compound	symmetry	method	volume per atom [Å³/atom]
YB	P63/mmc	r²SCAN+rVV10	17.1